First-principles data

Task: estimate the PBEsol result for LiYGa₄ (#187) (r²SCAN geometry).
Answer: ballistic conductance per area (across the (0001) plane) 0.0863 ×10¹⁵ S/m², ballistic conductance per area (across the (10-10) plane) 0.112 ×10¹⁵ S/m², ballistic conductance per area (across the (11-20) plane) 0.113 ×10¹⁵ S/m² and ballistic conductance per area (across the (10-11) plane) 0.109 ×10¹⁵ S/m²

Q: What does LAK give for LuCuSn (#186) (r²SCAN geometry)?
A: The ballistic conductance per area (across the (0001) plane) is 0.0857 ×10¹⁵ S/m², the ballistic conductance per area (across the (10-10) plane) is 0.145 ×10¹⁵ S/m², the ballistic conductance per area (across the (11-20) plane) is 0.149 ×10¹⁵ S/m² and the ballistic conductance per area (across the (10-11) plane) is 0.136 ×10¹⁵ S/m².

Q: What does RPBE ΔSCF on r2SCAN+rVV10 geometries give for an O atom (bonded to H and C, and to Mo of the surface) of intact adsorbed acetic acid on clean Mo(110) surface (coverage 0.89 × 10¹⁴ cm⁻²)?
A: The core-level O 1s binding energy (from the Fermi level, calibrated to one measured line) is 533.50 eV.

Q: What does r2SCAN+rVV10//rev-vdW-DF2 give for CH₂C(O)CHC(CH₂)O* + O* → CH₂C(O)CHC(CH)O* + OH* on Rh(111) (remark: the same calculation in rev-vdW-DF2 missed its lab check; the slab's lower magnetic state isn't used)?
A: The activation barrier from the separately adsorbed reactants is 1.82 eV.

Task: estimate the RPBE//r2SCAN+rVV10 result for the reaction O-H* + Cu(acac)2 → O-Cu(acac)* + Hacac (first ligand exchange) on alpha-cristobalite SiO₂ (101) surface, single silanol coverage 4.9 /nm² (1.63 nm² simulation cell) (remark: not checked against measurements).
Answer: adsorption energy before reaction (negative if bound) 0.15 eV, reaction energy (from the separated reactants to the separated products) 0.60 eV, reaction energy (from the separated reactants to the separated products, at the best site found) 0.57 eV, reaction energy (from the separated reactants to the adsorbed products, before desorption) 0.69 eV and desorption energy of the gaseous product -0.10 eV

Q: What does r2SCAN on HSE06 geometries give for a vacancy on the nitrogen sublattice in AlN (charge +2, spin 1/2, about C3v symmetry, nucleus: Al with 3 N at 1.83 to 1.84 Å, with the most spin, mean of 3 alike)?
A: The quadrupole coupling eQVzz/h of ²⁷Al is 23.0 MHz and the net spin on the atom (in its Voronoi cell) is 0.196 electrons.

Q: What does ωB97M-V//ωB97X-D3(BJ) give for ion-pair dissociation of gaseous WF into W⁺ and F⁻ by electron impact (remark: not checked against measurements; includes a large, rough spin-orbit shift)?
A: The thermochemical threshold energy at 0 K is 9.70 eV.

Q: What does r2SCAN+rVV10 give for the reaction HfCp2Me2 → Hf(C5H5)2Me* + Me* (HfCp2Me2 = bis(cyclopentadienyl)dimethylhafnium) at a full inhibitor layer of aniline (bound by aniline → C6H6N* + ½ H2; 2.0 per nm²), less one molecule per cell, on bare W(110) (1.48 nm² cell) (remark: not checked against measurements)?
A: The reaction energy (from the separated reactants to the adsorbed products) is -1.30 eV.

Q: What does PBEsol give for polar orthorhombic (Pca21) HfO₂ with Y on 12.5% of the cation sites and compensating vacancies on 3.12% of the O sites (σ = 0, Hf₂₈Y₄O₆₂ SQS (one configuration), homogeneous P reversal through P4_2/nmc) (remark: the same calculation in r2SCAN+rVV10 missed its lab check; real films switch at far lower fields)?
A: The intrinsic coercive field from the path's steepest slope (forward) is 8.8 MV/cm and the intrinsic coercive field from the path's steepest slope (backward) is 3.0 MV/cm.

Q: What does HISS give for an O vacancy near the interface of Hf₀.₅Zr₀.₅O₂/SiO₂ on the (001) surface of Si (1.8 Å into the amorphous Hf0.5Zr0.5O2 from interface 3, the second interface of SiO2 with Hf0.5Zr0.5O2, at a site bonded to 1 Hf + 1 Si) (remark: one site in one model; one charge is only metastable; not converged with the cell's size; the same calculation in HSE06 missed its lab check)?
A: The transition level above valence band of Si (+1/0) is -1.57 eV.

Task: estimate the HSE06 result for sulfur incorporated on the oxygen sublattice in monoclinic HfO₂ (charge +3, spin 1/2, on the O site with 3 Hf at a mean 2.08 Å, about C1 symmetry, nucleus: O with 1 S at 1.70 Å and 3 Hf at 2.21 to 2.33 Å, 1.7 Å from the atom with the most spin) (remark: this charge is never the stable one).
Answer: isotropic ¹⁷O hyperfine coupling a -22.2 MHz, axial ¹⁷O hyperfine coupling b (A∥ = a + 2b) -25.2 MHz, quadrupole coupling eQVzz/h of ¹⁷O -7.44 MHz, field-gradient asymmetry η 0.14, net spin on the atom (in its Voronoi cell) 0.138 electrons and net s spin on the atom (in its PAW sphere) 0.003 electrons

Q: What does HSE06 on r2SCAN geometries give for an O atom (neighbours Zn at 1.97 Å (which has 4 O), In at 2.15 Å (4 O), In at 2.23 Å (6 O), Ga at 2.28 Å (5 O); 2.28 Å from the defect) at an O vacancy (charge +1; the missing O was bonded to 1 In and 2 Zn; nearest metals Zn at 1.8 Å, In at 1.8 Å, Zn at 1.9 Å, Ga at 3.5 Å and Ga at 3.7 Å) in amorphous In-Ga-Zn-O (In:Ga:Zn = 1:2:1) (remark: a learned potential made the glass; this form is never the stable one in HSE06)?
A: The net s spin on the atom (in its PAW sphere) is 0.011 electrons and the net p spin on the atom (in its PAW sphere) is 0.083 electrons.

Task: estimate the LAK on r2SCAN geometries result for an O atom (bonded to 1 Ga and 2 Zn at 1.78 to 1.97 Å) in amorphous In-Ga-Zn-O (In:Ga:Zn = 1:3:6) (pristine, quenched model 2) (remark: such values missed their lab check; a learned potential made the glass).
Answer: quadrupole coupling C_Q of ¹⁷O 4.55 MHz

Q: What does transition-state theory on optB88-vdW//r2SCAN+rVV10 (no better than guessing on published processes) give for the initial uptake of tetrakis(tert-butoxo)hafnium after the inhibitor bis(dimethylamino)dimethylsilane (100 Pa; a layer with a one-molecule gap in each cell wherever it stays) on clean Cu(111) vs. amorphous SiO₂ with 4.1 OH/nm² (precursor pressure of 10 Pa) (remark: r2SCAN+rVV10 missed its lab check on sticking probabilities; first steps on ideal surfaces, not a film's selectivity; one patch of a glass that a learned potential made; the limits are for a further step that takes 1 s or no time; the slab has a lower form; this approach missed its lab check on selectivity; uptake on SiO2 may be too high)?
A: The lower limit of log10 of the uptake rate on Cu(111) over that on SiO2 (250 °C) is -3.2, the lower limit of log10 of the uptake rate on Cu(111) over that on SiO2 (350 °C) is -4.4, the upper limit of log10 of the uptake rate on Cu(111) over that on SiO2 (250 °C) is -0.2 and the upper limit of log10 of the uptake rate on Cu(111) over that on SiO2 (350 °C) is 0.0.

Task: estimate the transition-state theory on optB88-vdW//r2SCAN+rVV10 result for the reaction [C4H11N]* + MoCl5 → [C4H11N]·MoCl5 at a full inhibitor layer of butylamine (bound by BuNH2 → C4H11N*; 1.7 per nm²), less one molecule per cell, on amorphous Si3N4 with 4.3 NH2 and 4.3 NH per nm² (1.16 nm² cell, gas at 10 Pa) (remark: not checked against measurements; its edge-sharing tetrahedra may be unusually reactive; one patch of a glass that a learned potential made; the slab has a lower form; with estimated vibrations).
Answer: log10 of the rate constant of the reaction from the adsorbed state in s⁻¹ (400 °C) -2.7

Task: estimate the transition-state theory on r2SCAN+rVV10 result for one HCl molecule in organosilicate glass (SiCOH) with CH3/Si = 1 (Si₂₂C₂₂O₃₃H₆₆ model) (at one supercell's bottleneck, with a closest H–H contact of 1.85 Å and its centre 1.66 Å from the nearest atom of the empty host) (remark: not checked against measurements; the glass is a bond-switching model; a lower path may be missing; uncertain by an order of magnitude or more; a real film may be far more permeable).
Answer: log10 of the permeability in mol/(m s Pa) (that cell's, dilute gas, 200 °C) -15.0 and log10 of the permeability in mol/(m s Pa) (that cell's, dilute gas, 400 °C) -14.6

Q: What does r2SCAN + spin-orbit coupling + Boltzmann transport with a constant mean free path give for TlCu₂Te₂ (#139) (r²SCAN geometry) (remark: the same calculation in r2SCAN missed its lab check; the mean Hall coefficient's sign depends on the scattering that is assumed; so anisotropic that a polycrystal's value can lie far from the mean)?
A: The ordinary weak-field Hall coefficient at 295 K (negative if electron-like) (field along a) is 0.272 ×10⁻¹⁰ m³/C, the ordinary weak-field Hall coefficient at 295 K (negative if electron-like) (field along c) is 5.38 ×10⁻¹⁰ m³/C and the ordinary weak-field Hall coefficient at 295 K (negative if electron-like) (averaged over directions) is 1.97 ×10⁻¹⁰ m³/C.

Task: estimate the transition-state theory on r2SCAN+rVV10 result for the reaction Si-C + HCl → Si-Cl + H-C of one molecule with one Si-C bond in hydrogenated amorphous SiCN with 39 atomic percent hydrogen (simulated as Si₃₆N₂₂C₂₈H₅₄) (at one 1.89 Å bond picked for a low transition state and for a low product, with the attacked Si bonded to 1 H, 1 N and 2 C, and the leaving C to 1 H and 3 Si at angles of 90°, 110° and 146° to the bond) (remark: not checked against measurements; the glass is a bond-switching model; may be several orders of magnitude too high; the highest of 2 saddles; no tunnelling or back reaction).
Answer: log10 of the rate constant in s⁻¹ (once the molecule is beside the bond, 25 °C) -2.8 and log10 of the rate per bond in s⁻¹ (in equilibrium with the gas at 1 bar, 25 °C) -2.9

Task: estimate the r2SCAN+rVV10 on rescaled PBEsol geometries result for B-steps, running along a close-packed direction with triangular microfacets, on the (111) surface of NiSi₂ (CaF2 structure, single-trilayer step on unreconstructed (221) vicinal, complete Si/Ni/Si terraces of width 11.0 Å, minimum-energy PBEsol edge termination at the center of the chemical potential window, 6-coordinate Ni as its least coordinated site, stoichiometry preserved) (remark: this method missed its lab check).
Answer: step formation energy per period 355 meV and step formation energy per length 93.4 meV/Å

Q: What does transition-state theory on r2SCAN+rVV10 give for the reaction O-H* + Ru(EtCp)2 → O-Ru(EtCp)* + EtCpH (Ru(EtCp)2 = bis(ethylcyclopentadienyl)ruthenium) on a-InGaZnO₄ with a surface OH coverage of 6.9 per nm² (in-plane cell area 1.16 nm², pressure of the gas 10 Pa) (remark: this method missed its lab check on sticking probabilities; crowded by its periodic images; one patch of a glass that a learned potential made; the slab has a lower form)?
A: The log10 of the net rate per site in s⁻¹, ignoring competing reactions (150 °C) is -15.2, the log10 of the net rate per site in s⁻¹, ignoring competing reactions (250 °C) is -11.2, the log10 of the net rate per site in s⁻¹, ignoring competing reactions (350 °C) is -8.7 and the log10 of the net rate per site in s⁻¹, ignoring competing reactions (450 °C) is -7.0.

Task: estimate the ωB97M-V//ωB97X-D3(BJ) result for gaseous Cu(OH)2 (name: dihydroxocopper) (remark: spin-contaminated).
Answer: O 2p share of the orbital emptied by vertical ionization 78 %, Cu 3d share of the orbital emptied by vertical ionization 21 % and root-mean-square radius of the orbital emptied by vertical ionization 1.1 Å

Q: What does rev-vdW-DF2//r2SCAN+rVV10 give for the reaction In(CF3COO)* + CF3COOH(g) → In(CF3COO)2* + H* (on O) at a top In atom (originally bonded to 5 O) on bare bixbyite In2O3(111) (1.78 nm² cell) (remark: not checked against measurements; a state may be metastable)?
A: The reaction energy of the ligand's uptake is -0.88 eV.

Q: What does optB88-vdW//r2SCAN+rVV10 give for the reaction Ru(C6H6)(chd) → C12H13Ru* + H* (by C-H scission; Ru(C6H6)(chd) = (benzene)(1,3-cyclohexadiene)ruthenium) at a full inhibitor layer of acetylacetone (enol) (bound by Hacac → C5H7O2* + ½ H2; 2.5 per nm²) on clean Ru(0001) surface (1.57 nm² periodic slab model) (remark: not checked against measurements; the inhibitors move aside, over an unknown barrier)?
A: The reaction energy (from the separated reactants to the adsorbed products) is -0.05 eV.

Q: What does r2SCAN-D4/SMD//B3LYP-D4 give for the aqueous cleavage of the P-O bond of PO(OH)2-OSi(OH)3 (a cluster model of phosphosilicate glass) by HF with H3O⁺ (3 further explicit waters, etchant at 1 mol/L, its parts already together, an alternative to the lowest path found, associative path) (remark: this method missed its lab check)?
A: The Gibbs energy barrier at 25 °C (largest rise from the reactants or any minimum reached first) is 90.1 kJ/mol.

Q: What does ωB97M-V without VV10//ωB97X-D3(BJ) give for gaseous Ga(GeH3)Cl2 (name: dichloro(germyl)gallium)?
A: The dipole moment is 2.78 D.

Task: estimate the TASK result for missing O atom with N added, near the boundary of amorphous Al₂O₃ on amorphous In₃GaZn₂O₈ (6.7 Å into the a-In₃GaZn₂O₈ from interface 2) (remark: one site in one model; the glass itself may hold the carrier; includes a wider rearrangement of the stack; an unsure charge correction; the same calculation in HSE06 missed its lab check).
Answer: transition level above valence band of amorphous In3GaZn2O8 (+4/+2) 0.67 eV and transition level above valence band of amorphous In3GaZn2O8 (+4/+1) 0.68 eV

Task: estimate the ωB97M-V//PBE0-D3(BJ) result for the gas-phase reaction Ta(NEt)(OMe)3 → Ta(NEt)(OMe)2 + OMe (remark: not checked against measurements).
Answer: bond dissociation enthalpy at 298 K 462.9 kJ/mol, Gibbs energy of reaction at 298 K and 1 bar 409 kJ/mol, Gibbs energy of reaction at 500 K and 1 bar 370 kJ/mol and Gibbs energy of reaction at 700 K and 1 bar 332 kJ/mol

Q: What does rev-vdW-DF2//r2SCAN+rVV10 give for H₂O on the pristine SrO-terminated (001) surface of tetragonal SrTiO₃ (undissociated, 0.83 molecules/nm²) (remark: the real surface's reconstruction is left out; at best metastable, as a reacted form is lower in r2SCAN+rVV10)?
A: The adsorption energy (negative if bound) is -1.00 eV.

Task: estimate the r2SCAN result for TiN(311) surface (#225) (15.3 Å slab, with a stepped cut in a cell of 5.18 × 5.98 Å at 107°, for the N atom 1.17 Å below the outermost atom) (remark: r2SCAN probably overstates the clean faces' magnetism).
Answer: Bader charge -1.69 e and shortest N-Ti distance 2.016 Å

Task: estimate the HSE06 result for an O vacancy with 2 N in place of 2 O beside it near the interface of amorphous SiO2 on amorphous InGaZnO4 (1.2 Å into the amorphous InGaZnO4 from interface 2) (remark: one site in one model; one charge is only metastable; the glass itself may hold the carrier; this method missed its lab check).
Answer: transition level above valence band of amorphous InGaZnO4 (0/-1) 3.47 eV and transition level above valence band of amorphous InGaZnO4 (0/-2) 2.93 eV

Task: estimate the optB88-vdW//rev-vdW-DF2 result for the reaction Ir(MeCp)(cod)(g) + 37/2 H2(g) → Ir(s) + 14 CH4(g) (cod: 1,5-cyclooctadiene) (remark: this method missed its lab check, putting depositions too far uphill).
Answer: electronic reaction energy -14.78 eV, reaction free energy with each gas at 1 bar (200 °C) -10.07 eV, reaction free energy with each gas at 1 bar (300 °C) -9.64 eV and reaction free energy with each gas at 1 bar (400 °C) -9.14 eV

Task: estimate the ωB97M-V/C-PCM//B3LYP-D4 result for aqueous acid attack by H₃O⁺ on cluster-modeled AlN (Al(OH)₂(H₂O)-NHAl(OH)₂(H₂O)) with hydrolytic Al-N bond rupture (explicit solvation by 3 extra waters, 1 molar etchant, hydrolytic mechanism) (remark: this method missed its lab check; includes the metal's uptake of water; the metal may hold too few waters; forms with a further bridge, which can be much lower, were left out).
Answer: Gibbs energy of the reactant complex relative to the separated reactants (25 °C) -33.7 kJ/mol, Gibbs energy of the transition state relative to the separated reactants (Al-N breaks, 25 °C) 18.9 kJ/mol and Gibbs energy of the product complex relative to the separated reactants (25 °C) -69.6 kJ/mol